InAl3As2Sb2 (space group R3m), on the lattice of InAl3P2Sb2 by DFT-PBEsol -> wavenumber of the lowest-lying optical phonon at the Brillouin zone centre (negative if imaginary) 33.04 cm⁻¹
Ag2GeSeTe (space group P21/m, No. 11) by SevenNet-0 (machine-learned potential) -> wavenumber of the lowest-lying optical phonon at the Brillouin zone centre (negative if imaginary) 24.39 cm⁻¹